Calculated properties

| Formula | Symmetry | Method | Formation energy [eV per atom] |
|---|---|---|---|
| In2GeSe4 | C2/m | r2SCANh | -0.51 |